{"formula": "the reaction Ni(CH3N(CH3)CH2C(CH3)O)(dmap)* → Ni(dmap)* + CH3N(CH3)CH2C(CH3)O* on Al-terminated Ni2Al3(10-11)", "case": "dmap: 1-dimethylamino-2-propoxide", "xc": "r²SCAN+rVV10//rev-vdW-DF2", "remark": "this method puts whole depositions too far uphill; a bond is so stretched that an adsorbate may be little more than its pieces", "ΔEr (each adsorbed species calculated separately) [eV]": -1.12}
{"formula": "(2×1) Si(100) with one hydrogen atom chemisorbed on each atom of the surface dimers", "case": "etch step (*Si)2(*SiH)SiH + H(g) → (*Si)(*SiH)SiH2 + *Si• (H• breaking the Si-Si back bond; biaxially strained by -2%), cell area 1.14 nm²", "xc": "HSE06-D3(BJ)//r²SCAN+rVV10", "remark": "not checked against measurements", "relative energy of the product (separated reactants = 0) [eV]": -0.91}
{"formula": "reaction W((CH3)3CN)2(N(CH3)2)2* → W(CH3C(CH2)(CH3)N)((CH3)3CN)(N(CH3)2)2* + H* on Si-terminated tetragonal WSi2(112)", "xc": "RPBE//rev-vdW-DF2", "remark": "this method puts whole depositions too far uphill", "ΔEr (each adsorbed species calculated separately) [eV]": -0.19}
{"formula": "amorphous Na2Si2O5 network", "case": "reaction Si-O + HF → Si-F + H-O of one molecule with one Si-O bond, lowest value found among bonds of this type", "xc": "rev-vdW-DF2 on r²SCAN+rVV10 geometries", "remark": "the same calculation in r2SCAN+rVV10 missed its lab check on reaction energies; a learned potential made the glass; the search is unsure in glasses with a metal; the attacked bond doesn't fully break", "ΔE_rxn (vs. free molecule + empty glass, negative = favourable) [eV]": -1.30}